Within ωB97M-V/SMD//B3LYP-D4 with no outer waters, the aqueous [VO(C2H3O2)(H2O)4]⁺ ion (distorted octahedral, doublet, ligand bound by 1 carboxyl O; ligand, in any protonation state: acetate) is found to have a Wiberg bond order from V to the ligand's carboxyl O of 0.47, a Wiberg bond order from V to oxo of 2.12, a lowest Wiberg bond order from V to water of 0.15 and a highest Wiberg bond order from V to water of 0.38.